At the rev-vdW-DF2 level, an antiparallel bilayer of BN in Ab Ac stacking (sites lettered from the bottom, anions in capitals) (remark: not checked against measurements; sensitive to the choice of valence shells) shows an energy relative to Ab Ba stacking of 23.02 meV per unit cell and a vdW gap d_vdW (atomic plane to atomic plane) of 3.532 Å.